Computed values

| crystal | space group | case | theory | remark | result |
|---|---|---|---|---|---|
| gas-phase DEA reaction CrOF2 + e⁻ → CrOF + F⁻ | - | - | PBE0-D3(BJ)//ωB97X-D3(BJ) | not checked against measurements | minimum energy thermochemically required for the reaction at 0 K 1.57 eV |
| the reaction ring-C6* → chain-C6* on Al/Ir-terminated IrAl(110) | - | chain-C6: a chain of bare carbon atoms, ring-C6: a ring of bare carbon atoms | rev-vdW-DF2 | not checked against measurements | energy of reaction with all species adsorbed separately -0.82 eV |
| bixbyite indium oxide | - | calcium-for-indium substitution (Ca_{In}), charge 0, spin 1/2, on the In site with 6 O at a mean 2.18 Å, about C1 symmetry, nucleus: In with 5 O at 2.08 to 2.21 Å, 2.53 Å from the atom with the most spin | hybrid DFT (HSE06) | a lower, rearranged state exists; the isotropic part lacks core polarization | smallest-magnitude principal value of the ¹¹⁵In hyperfine tensor -225 MHz; indium-115 hyperfine tensor eigenvalue with the second-largest absolute value -228 MHz; ¹¹⁵In HFC tensor principal value of greatest magnitude -235 MHz |
| decomposition of surface-bound BHF2 to surface-bound BF2 and hydrogen adatom on Ru(0001) | - | - | rev-vdW-DF2 | not checked against measurements | energy of reaction with all species adsorbed separately -0.13 eV |
| single Sc atom on free-standing graphene with an N-doped divacancy (4 rim C atoms replaced by N) | - | - | RPBE on r2SCAN+rVV10 geometries | the same calculation in r2SCAN+rVV10 missed its lab check | E_ads at the most favorable site, referenced to the isolated atom, positive for binding 7.41 eV; relative energy of the permeation transition state (reference: isolated atom) -6.30 eV; most favorable site energy, adatom on the perfect sheet as reference -6.55 eV; transition-state energy of through-layer migration, adatom on the pristine layer as reference -5.44 eV |
| gas-phase reaction Hf(tBu)(OMe)3 → Hf(OMe)3 + tBu | - | - | PBE0-D3(BJ) | - | reactant Hf-C distance to the leaving group 2.235 angstrom; Wiberg-Mayer bond order to the leaving group (total) 0.75; relaxed force constant of the bond that breaks 180 N/m; q_Bader(leaving ligand) in the reactant -0.54 e; De to unrelaxed fragments 308 kJ mol⁻¹ |
| copper dialuminide | I4/mcm | V_Al–Cl complex, Cl with 4 Al and 2 Cu neighbors | PBEsol on rescaled r2SCAN geometries | not checked against measurements | interstitial Cl–vacancy binding energy without zero-point correction (positive = attractive) 1.60 eV; vacancy trap binding energy for the chlorine interstitial (attraction positive, r2SCAN ZPVE included) 1.61 eV |
| nitrogen substituting for oxygen in amorphous indium gallium zinc oxide (In:Ga:Zn = 2:3:1) | - | charge 0, with N bonded to Ga at 1.97 Å, In at 2.14 Å, In at 2.28 Å, In at 2.29 Å | DFT (r2SCAN) | a learned potential made the glass | Bader charge on that N atom -1.27 e |
| Ti(OMe)4 adsorbed on bare NiAl(110) | - | coverage 1.08 per nm², intact | r2SCAN+rVV10 | - | sum of the net atomic Bader charges over the adsorbate -0.98 e; Δφ upon adsorption -1.45 eV |
| amorphous SiO2 slab bearing 4.1 OH per square nanometer of surface | - | band of the antisymmetric Si-Cl stretch of Cl bonded to Si (mixed with the skeletal bend at Si bonded to C, two Cl and O; one mode per cell) at the reacting site after the step O-H* + Si(nPr)Cl3 → O-Si(nPr)Cl2* + HCl, computational cell 1.5 nm² in area | rev-vdW-DF2 | such values missed their lab check in r2SCAN+rVV10; one small patch, and a learned potential made the glass; the product may have lower forms | harmonic normal-mode frequency 543 1/cm |
| wurtzite gallium nitride | P63mc | germanium-for-nitrogen substitution (Ge_{N}), charge +1, spin 1, about C3v symmetry, nucleus: Ga with 4 N at 1.96 Å, 3.31 Å from the atom with the most spin | hybrid DFT (HSE06) | the isotropic part lacks core polarization | gallium-69 contact hyperfine constant -11.2 MHz; dipolar hyperfine coupling T(⁶⁹Ga) (A∥ = A_iso + 2T) -0.18 MHz |
| amorphous InGaZnO4 of low density (5.53 g/cm³) | - | O atom (neighbours Zn at 1.90 Å (which has 4 O), In at 2.09 Å (5 O), In at 2.10 Å (6 O); 2.92 Å from the defect) at an O vacancy (charge +1; the missing O was bonded to 2 In and 1 Zn; nearest metals In at 2.1 Å, In at 2.1 Å, Zn at 2.7 Å, Zn at 3.6 Å and Zn at 3.7 Å) | HSE06 on r2SCAN geometries | a learned potential made the glass; it may ionize in a larger cell; this form is never the stable one in HSE06 | s-channel spin population in the atom's projector augmented-wave sphere 0.007 electrons; p spin population ρp inside the atom's PAW sphere 0.033 electrons |